## scheelite-type calcium molybdate (I4₁/a)
revTPSS results
formation energy: -2.50 eV/atom
measured: formation enthalpy = -1541.4 kJ/mol, or -2.6626 eV/atom (single crystal, 298 K)